Calculated properties

crystal  space group  case  theory  remark  result
Ta4N5  I4/m  O migration by the interstitial mechanism  RPBE on rescaled r2SCAN geometries  not checked against measurements  migration energy for three-dimensional diffusion excluding zero-point energy 2.28 eV; 3D diffusion barrier with r2SCAN zero-point correction 2.25 eV
sublimation 1/2 Mg2(C8H11N2)2(tBu)2(s) → MgC12H20N2(g) (C8H11N2 has SMILES CC(C)N=Cc1ccc[n-]1)  -  P-1 molecular crystal with 1 formula unit in the primitive unit cell  PBE0-D4//rev-vdW-DF2  the same calculation in rev-vdW-DF2 missed its lab check on differences between like compounds  magnitude of the static lattice energy (vibrations neglected) 133.8 kJ/mol; solid-to-gas enthalpy change at 298 K 129.7 kJ/mol